We ran DFT-PBEsol on K₂InBiCl₆ (R3, #146) and found that its calculated direct gap Eg,dir is 2.097 eV.
When delafossite CuAlO₂ (R3̄m, #166) (+0.8% strain applied along the [112̄0] axis) is calculated with TASK, the calculated direct gap Eg,dir is 3.345 eV.